Calculated properties

[r2SCAN on HSE06 geometries] θ-Al2O3 [C2/m], Mg on Al's site next to Si on Al's site, charge +1, spin 1/2, on the Al site with 4 O at a mean 1.77 Å and the Al site with 6 O at a mean 1.93 Å, about C1 symmetry, nucleus: Al with 4 O at 1.73 to 1.83 Å, 1.83 Å from the atom with the most spin (remark: HSE06, which gave the structure, may spread the hole too far): quadrupole coupling eQVzz/h of ²⁷Al = 9.14 MHz, net spin on the atom (in its Voronoi cell) = -0.005 electrons